DFT results

formula; system; theory; linear thermal expansion at 300 K in dynamics under a potential corrected by DFT [10⁻⁶/K]
orthorhombic nickel monogermanide; temperature: 1100; PET-MAD corrected by r2SCAN, by classical dynamics at 300 K; 14.0